r2SCAN+rVV10 predicts that Ba₂LaSnSe₅ (Cmc2₁) has a G-modulus of 18.9 GPa, a modulus of elasticity of 48.1 GPa, a ν of 0.28, a D_calc of 5.46 g/cc, a bulk modulus under hydrostatic loading of 34.0 GPa and a universal anisotropy index A^U of 0.68.
r2SCAN+rVV10 predicts that WMoTeSe₂S (P3m1) has a G-modulus of 35.4 GPa, a modulus of elasticity of 86.3 GPa, a ν of 0.22, a D_calc of 7.83 g/cc, a bulk modulus under hydrostatic loading of 39.8 GPa and a universal anisotropy index A^U of 3.8.
r2SCAN predicts that Zr₆ON (R32) has a G-modulus of 66.0 GPa, a modulus of elasticity of 171 GPa, a ν of 0.30, a D_calc of 6.61 g/cc, a bulk modulus under hydrostatic loading of 139 GPa and a universal anisotropy index A^U of 0.22.
r2SCAN+U predicts that Sr₂MoO₄ (Pbca) has a G-modulus of 54.1 GPa, a modulus of elasticity of 143 GPa, a ν of 0.32, a D_calc of 5.49 g/cc, a bulk modulus under hydrostatic loading of 131 GPa and a universal anisotropy index A^U of 1.4.
r2SCAN predicts that La₃RhIn₅ (P6̄2m) has a G-modulus of 36.8 GPa, a modulus of elasticity of 92.6 GPa, a ν of 0.26, a D_calc of 7.53 g/cc, a bulk modulus under hydrostatic loading of 63.6 GPa and a universal anisotropy index A^U of 0.33.
r2SCAN predicts that GdY3(PO4)4 (Cm) has a G-modulus of 63.0 GPa, a modulus of elasticity of 166 GPa, a ν of 0.31, a D_calc of 4.60 g/cc, a bulk modulus under hydrostatic loading of 143 GPa and a universal anisotropy index A^U of 3.4.
r2SCAN+rVV10 gives C₈H₂Ag₅N₅O₉ (P1̄) a G-modulus of 11.8 GPa, a modulus of elasticity of 32.2 GPa, a ν of 0.36, a D_calc of 4.10 g/cc, a bulk modulus under hydrostatic loading of 31.4 GPa and a universal anisotropy index A^U of 5.8.
r2SCAN+rVV10 predicts that difluorochloronium tetrafluoroborate (P2₁/c) has a G-modulus of 8.4 GPa, a modulus of elasticity of 21.4 GPa, a ν of 0.28, a D_calc of 2.58 g/cc, a bulk modulus under hydrostatic loading of 16.1 GPa and a universal anisotropy index A^U of 1.2.
r2SCAN predicts that Sr₂CuIn₈ (P4/mmm) has a G-modulus of 20.2 GPa, a modulus of elasticity of 52.3 GPa, a ν of 0.30, a D_calc of 6.73 g/cc, a bulk modulus under hydrostatic loading of 42.9 GPa and a universal anisotropy index A^U of 0.08.
r2SCAN+rVV10 gives BaAs₂Te₂Se₆ (P1̄) a G-modulus of 9.4 GPa, a modulus of elasticity of 24.8 GPa, a ν of 0.32, a D_calc of 5.06 g/cc, a bulk modulus under hydrostatic loading of 21.3 GPa and a universal anisotropy index A^U of 2.4.
r2SCAN+rVV10 predicts that CaLa₂ScSe₄ (P2/m) has a G-modulus of 38.2 GPa, a modulus of elasticity of 97.4 GPa, a ν of 0.27, a D_calc of 5.57 g/cc, a bulk modulus under hydrostatic loading of 71.8 GPa and a universal anisotropy index A^U of 2.0.
r2SCAN+rVV10 gives Ba₂MgPd₂Al (Ibam) a G-modulus of 10.5 GPa, a modulus of elasticity of 27.0 GPa, a ν of 0.28, a D_calc of 5.41 g/cc, a bulk modulus under hydrostatic loading of 17.0 GPa and a universal anisotropy index A^U of 2.5.
r2SCAN predicts that Ti₄Nb₄Mo₃ (C2/m) has a G-modulus of 39.9 GPa, a modulus of elasticity of 111 GPa, a ν of 0.39, a D_calc of 7.61 g/cc, a bulk modulus under hydrostatic loading of 166 GPa and a universal anisotropy index A^U of 0.67.
r2SCAN gives Nb₆MnAs₂ (P6̄2m) a G-modulus of 84.2 GPa, a modulus of elasticity of 219 GPa, a ν of 0.30, a D_calc of 8.45 g/cc, a bulk modulus under hydrostatic loading of 180 GPa and a universal anisotropy index A^U of 0.03.
r2SCAN+rVV10 gives InSbS₃ (Pnma) a G-modulus of 19.3 GPa, a modulus of elasticity of 49.1 GPa, a ν of 0.27, a D_calc of 4.67 g/cc, a bulk modulus under hydrostatic loading of 33.5 GPa and a universal anisotropy index A^U of 0.92.
r2SCAN predicts that HfNbB₂ (Amm2) has a G-modulus of 187 GPa, a modulus of elasticity of 442 GPa, a ν of 0.18, a D_calc of 10 g/cc, a bulk modulus under hydrostatic loading of 232 GPa and a universal anisotropy index A^U of 0.16.